With HSE06 on r2SCAN geometries, we obtain for an O atom (bonded to 1 Ga and 3 Zn; 2.66 Å from the defect) at an O vacancy (charge +2; the missing O was bonded to 1 Ga and 3 Zn; nearest metals Ga at 2.0 Å, Zn at 2.1 Å, Zn at 2.6 Å, Zn at 2.7 Å and Ga at 3.2 Å) in a-GaZnO (Ga:Zn = 1:5) (remark: such values missed their lab check; a learned potential made the glass) a ¹⁷O quadrupole coupling constant (C_Q) of 3.19 MHz.
Calculations on an O atom (bonded to 2 In and 1 Ga; 2.99 Å from the defect) at an O vacancy holding one H (charge +1; as H on metal; the missing O was bonded to 3 In; nearest metals In at 2.2 Å, In at 2.5 Å, In at 2.6 Å, In at 2.8 Å and Ga at 3.0 Å) in a-InGaO (In:Ga = 3:1) with DFT-r2SCAN (remark: such values missed their lab check; a learned potential made the glass) yield a ¹⁷O quadrupole coupling constant (C_Q) of 4.63 MHz and an asymmetry parameter η of the electric field gradient tensor of 0.43.
Calculations on an O atom (bonded to 1 In and 3 Ga; to 1 In and 2 Ga without the defect; 2.89 Å from the defect) at interstitial H (charge -1; as a hydroxyl; nearest metals Ga at 2.3 Å, Ga at 2.5 Å, In at 2.5 Å, Ga at 2.9 Å and In at 3.0 Å) in a-InGaO (In:Ga = 1:2) with HSE06 on r2SCAN geometries (remark: such values missed their lab check; a learned potential made the glass; metals trap two of the electrons, and in HSE06 such forms are almost never as stable as charge +1; includes a lasting rearrangement of the glass) yield a ¹⁷O quadrupole coupling constant (C_Q) of -1.13 MHz.
Calculations on an O atom (of a hydroxyl; neighbours In at 2.17 Å (which has 6 O), In at 2.29 Å (5 O), In at 2.38 Å (6 O); H at 0.985 Å; 0.98 Å from the defect) at interstitial H (charge -1; as a hydroxyl; nearest metals In at 2.4 Å, Ga at 2.4 Å, In at 2.6 Å, In at 2.6 Å and In at 3.1 Å) in amorphous In-Ga oxide (In:Ga = 2:1) with LAK on r2SCAN geometries (remark: such values missed their lab check; a learned potential made the glass; metals trap two of the electrons, and in HSE06 such forms are almost never as stable as charge +1; includes a lasting rearrangement of the glass) yield a ¹⁷O quadrupole coupling constant (C_Q) of -4.78 MHz and an asymmetry parameter η of the electric field gradient tensor of 0.53.
With HSE06 on r2SCAN geometries, we obtain for an O atom (bonded to 2 In and 1 Ga at 1.85 to 2.13 Å) in amorphous In-Ga-Zn oxide (In:Ga:Zn = 4:1:1) (defect-free, quenched sample 7) (remark: such values missed their lab check; a learned potential made the glass) a ¹⁷O quadrupole coupling constant (C_Q) of 5.36 MHz.
Calculations on an O atom (neighbours Zn at 1.90 Å (which has 4 O), Zn at 1.95 Å (4 O), In at 2.06 Å (5 O); 2.81 Å from the defect) at an O vacancy holding two H (charge 0; as two H on metals; the missing O was bonded to 4 Zn; nearest metals Zn at 1.9 Å, Zn at 1.9 Å, Zn at 2.3 Å, Zn at 2.4 Å and Zn at 3.1 Å) in a-InZnO (In:Zn = 1:5) with HSE06 on r2SCAN geometries (remark: such values missed their lab check; a learned potential made the glass) yield a ¹⁷O quadrupole coupling constant (C_Q) of 2.41 MHz and an asymmetry parameter η of the electric field gradient tensor of 0.78.
Calculations on an O atom (bonded to 3 Ga at 1.81 to 2.23 Å) in a-GaZnO (Ga:Zn = 5:1) (pristine, quenched model 6) with DFT-r2SCAN (remark: such values missed their lab check; a learned potential made the glass) yield a ¹⁷O quadrupole coupling constant (C_Q) of 5.34 MHz and an asymmetry parameter η of the electric field gradient tensor of 0.22.
Calculations on an O atom (bonded to 2 In and 1 Ga; 2.71 Å from the defect) at an O vacancy holding one H (charge -1; as H on metal; the missing O was bonded to 2 In and 2 Ga; nearest metals Ga at 1.6 Å, In at 2.1 Å, Ga at 2.2 Å, In at 2.8 Å and Zn at 3.4 Å) in a-InGaZnO (In:Ga:Zn = 3:2:1) with DFT-r2SCAN (remark: such values missed their lab check; a learned potential made the glass; it may ionize in a larger cell; metals trap two of the electrons, and in HSE06 such forms are almost never as stable as charge +1; the sign means little, as η is near 1) yield a ¹⁷O quadrupole coupling constant (C_Q) of 4.93 MHz and an asymmetry parameter η of the electric field gradient tensor of 0.91.
With LAK on r2SCAN geometries, we obtain for an O atom (bonded to 1 In, 1 Ga and 1 Zn; 1.75 Å from the defect) at interstitial H (charge -1; as a hydroxyl; nearest metals Zn at 2.5 Å, Ga at 2.7 Å, In at 2.7 Å, Zn at 2.7 Å and In at 2.9 Å) in amorphous In-Ga-Zn oxide (In:Ga:Zn = 3:1:1) (remark: such values missed their lab check; a learned potential made the glass; it may ionize in a larger cell; metals trap two of the electrons, and in HSE06 such forms are almost never as stable as charge +1) a ¹⁷O quadrupole coupling constant (C_Q) of 3.45 MHz.
Calculations on an O atom (bonded to 3 Ga and 1 Zn; 2.92 Å from the defect) at interstitial H (charge +1; as a hydroxyl; nearest metals Zn at 2.5 Å, Ga at 2.5 Å, Ga at 2.6 Å, Zn at 2.6 Å and Ga at 2.7 Å) in a-InGaZnO (In:Ga:Zn = 1:4:1) with LAK on r2SCAN geometries (remark: such values missed their lab check; a learned potential made the glass) yield a ¹⁷O quadrupole coupling constant (C_Q) of 3.70 MHz.
With LAK on r2SCAN geometries, we obtain for an O atom (bonded to 3 In; to 4 In without the defect; 3.87 Å from the defect) at interstitial H (charge +1; as a hydroxyl; nearest metals Zn at 2.4 Å, In at 2.7 Å, In at 2.8 Å, In at 3.0 Å and In at 3.5 Å) in a-InZnO (In:Zn = 5:1) (remark: such values missed their lab check; a learned potential made the glass) a ¹⁷O quadrupole coupling constant (C_Q) of 2.06 MHz.
With LAK on r2SCAN geometries, we obtain for an O atom (bonded to 2 Ga and 1 Zn; 3.62 Å from the defect) at an O vacancy with one H 3.5 Å away (charge -1; as H on metal; the missing O was bonded to 1 In and 3 Zn; the metals nearest to the vacant site are In at 1.6 Å, In at 1.8 Å, Zn at 2.0 Å, Zn at 3.6 Å and In at 3.9 Å) in amorphous InGaZnO4 (cooled at 270 K/ps) (remark: such values missed their lab check; a learned potential made the glass; metals trap two of the electrons, and in HSE06 such forms are almost never as stable as charge +1; includes a lasting rearrangement of the glass) a ¹⁷O quadrupole coupling constant (C_Q) of 3.56 MHz.
With DFT-r2SCAN, we obtain for an O atom (bonded to 3 In and 1 Zn; 2.74 Å from the defect) at an O vacancy (charge +2; the missing O was bonded to 2 In and 1 Zn; nearest metals Zn at 1.5 Å, In at 2.1 Å, Zn at 2.7 Å, In at 2.9 Å and Zn at 3.1 Å) in a-InZnO (In:Zn = 2:1) (remark: such values missed their lab check; a learned potential made the glass) a ¹⁷O quadrupole coupling constant (C_Q) of -2.88 MHz and an asymmetry parameter η of the electric field gradient tensor of 0.61.
With DFT-r2SCAN, we obtain for an O atom (bonded to 3 Ga; 2.74 Å from the defect) at an O vacancy (charge +2; the missing O was bonded to 3 Ga; nearest metals Ga at 1.6 Å, Ga at 2.5 Å, Ga at 2.7 Å, Ga at 3.2 Å and Ga at 3.3 Å) in amorphous Ga2O3 (a-Ga2O3) (remark: such values missed their lab check; a learned potential made the glass) a ¹⁷O quadrupole coupling constant (C_Q) of 2.55 MHz and an asymmetry parameter η of the electric field gradient tensor of 0.83.
Calculations on an O atom (bonded to 3 In and 1 Zn; 3.84 Å from the defect) at interstitial H (charge -1; as H on metal; nearest metals Zn at 1.7 Å, Zn at 1.9 Å, Zn at 2.5 Å, Zn at 2.8 Å and Zn at 3.1 Å) in a-InGaZnO (In:Ga:Zn = 2:1:3) with HSE06 on r2SCAN geometries (remark: such values missed their lab check; a learned potential made the glass; usually not the lowest form at this charge; includes a lasting rearrangement of the glass) yield a ¹⁷O quadrupole coupling constant (C_Q) of -2.89 MHz.
With HSE06 on r2SCAN geometries, we obtain for an O atom (bonded to 3 In; 3.35 Å from the defect) at an O vacancy with one H 2.1 Å away (charge -1; as H on metal; the missing O was bonded to 2 In and 1 Ga; the metals nearest to the vacant site are Ga at 1.6 Å, In at 2.0 Å, In at 2.2 Å, In at 3.7 Å and Ga at 3.7 Å) in a-InGaO (In:Ga = 1:1) (remark: such values missed their lab check; a learned potential made the glass; it may ionize in a larger cell; metals trap two of the electrons, and in HSE06 such forms are almost never as stable as charge +1) a ¹⁷O quadrupole coupling constant (C_Q) of 6.11 MHz.